r²SCAN gives Pb$_2$KRbP$_2$ (P3m1, #156) a hole effective mass m$_h$* harmonically averaged over directions of 0.488 mₑ.

r2SCAN+rVV10 gives ICl$_3$ (P$\bar{1}$, #2) (at 0.5 GPa) a hole effective mass m$_h$* harmonically averaged over directions of 2.104 mₑ.

r²SCAN predicts that SrSbS$_4$ (P$\bar{1}$, #2) (+3% biaxial strain in the (001) plane) (remark: doubtful) has a hole effective mass m$_h$* harmonically averaged over directions of 1.543 mₑ.

PBEsol predicts that Ti3Pd13 (P-6m2) has a ρ of 10.92 g/cm3, an average nearest-neighbor distance of 2.709 Å, a unit cell dimension a of 5.489 Å, a c of 8.900 Å and a mean distance between the palladium site and the 12 closest atoms of 2.740 Å.

PET-OMat-S (machine-learned potential) gives Cu$_4$Co$_3$ (R3m, #160) (remark: without LO-TO splitting) an ω$_{max}$(Γ) of 292 cm-1.

PBEsol predicts that PtPd$_4$Mn (C2/m, #12) (+3% biaxial strain in the (001) plane) has a net magnetization of 0.00 μB per atom.

r²SCAN gives VTaSi (P$\bar{6}$2m, #189) a ρ of 9.791 g/cm3, an average nearest-neighbor distance of 2.518 Å, a unit cell dimension a of 6.695 Å, a c of 3.408 Å and a mean distance between the vanadium site and the 4 closest atoms of 2.473 Å.

rev-vdW-DF2 predicts that InAs$_7$O$_{12}$ (P1, #1) has a calculated min. direct gap of 2.323 eV.

PBEsol predicts that MnCo2Al3 (P4/mmm) has a frequency of the lowest Γ-point optical mode (negative values denote imaginary frequencies) of 168.1 cm-1.

r²SCAN gives ordered Si$_{0.5}$Sn$_{0.5}$ (P3m1, #156) (-0.75% biaxial strain in the (0001) plane) an ε$_{zz}$ (z normal to the (0001) plane) of 0.296 %.

MACE-MPA-0 (machine-learned potential) gives AgRu$_4$MoNb$_2$ (P4/mmm, #123) (-2% biaxial strain in the (001) plane) (remark: doubtful: it relaxed to a cell whose proportions differ from the given one's by over 8%) a cell volume per atom of 15.5 A^3/atom.

mBJ predicts that Cd4Mg2SeTe5 (Cm) has a hole effective mass m$_h$* harmonically averaged over directions of 0.384 mₑ.

rSCAN predicts that CrRhTlO$_6$ (P312, #149) (remark: doubtful: the run may have ended in a false, metastable or unconverged electronic or spin state) has a net magnetization of 0.06 μB per atom.

r²SCAN gives CuAuO (Cmcm, #63) a cell volume per atom of 15.4 A^3/atom.

r²SCAN gives ScInGaTiO6 (R3) (on the lattice of ScInGaCrO6) (remark: doubtful) an average DOS within approximately ±0.2 eV of the Fermi level of 0.156 states/eV per atom.

PBEsol gives PtTbP (F$\bar{4}$3m, #216) a net magnetization of 2.00 μB per atom.

PET-OMat-S (machine-learned potential) gives Al$_3$Ag$_4$La$_2$Si (P$\bar{4}$m2, #115) a cell volume per atom of 21.3 A^3/atom.

PET-MAD-S 1.6+D3(BJ) (machine-learned potential) gives ordered Al$_{0.25}$In$_{0.75}$Se (Cm, #8) (P1 order with 0% unlike pairs) (remark: doubtful: a label or description may not fit the structure that was computed) an E − E(Cm ordering) of 5.445 meV/atom.

r²SCAN gives Ni$_2$RhW (P4/mmm, #123) (on the lattice of TaRhNi2) an incompressibility of 245 GPa.

r²SCAN gives Mn$_3$MoB$_4$ (Pm, #6) a net magnetization of 0.93 μB per atom.

r2SCAN+rVV10 predicts that InSbSSe$_2$ (P3m1, #156) (-0.5% uniaxial strain along [11-20]) has a threshold energy for strong absorption (10 per micrometer) of 1.754 eV, a R(589 nm) of 48.10 %, a refractive index at 589 nm of 4.611, a 589 nm extinction coefficient of 2.014, a refractive index at 193 nm of 1.087 and a 193 nm extinction coefficient of 1.627.

r²SCAN predicts that In$_5$N$_2$PAs$_2$ (Imm2, #44) has a unit cell dimension a of 3.953 Å, a cell parameter along the b axis of 20.17 Å, a c of 5.511 Å, a ρ of 5.916 g/cm3 and an average nearest-neighbor distance of 2.337 Å.

PBEsol predicts that Pt$_2$Ge$_3$Se$_5$ (R$\bar{3}$m, #166) has a cell volume per atom of 19.4 A^3/atom.

PBEsol predicts that TiHfCa$_2$O$_6$ (I4/m, #87) (+2.4% uniaxial strain along [100], other dimensions held) has an E$_{strain}$ of 5.162 meV/atom and a uniaxial stress (+ tensile, − compressive) of 6.124 GPa.